First-principles data

[vdW-DF3-opt2] Ge3Nb4Ti (I4/mcm) (remark: doubtful: it includes the strain energy of another functional's geometry): ΔE_f = -0.6 eV per atom
[PBEsol] Ga3Al2BAs6 (Cm): ΔE_f = -0.2 eV per atom
[HSE06] NiO6Sb2 (P4_2/mnm): ΔE_f = -1.5 eV per atom
[r²SCAN+rVV10] alpha-O5V2 (Pmmn): ΔE_f = -2.5 eV per atom [experiment: formation enthalpy -1556 kJ/mol (298 K)]
[PBEsol] AsIr2S2Sb (P2_1): ΔE_f = -0.6 eV per atom
[PET-OMat-S (machine-learned potential)] Al3Tm (Pm-3m): ΔE_f = -0.4 eV per atom
[PBEsol] As4CdGePbZn (I-4): ΔE_f = 0.0 eV per atom
[SOGGA] Al12Cu3Nb8Ni (R-3m) (remark: doubtful: it includes the strain energy of another functional's geometry): ΔE_f = -0.4 eV per atom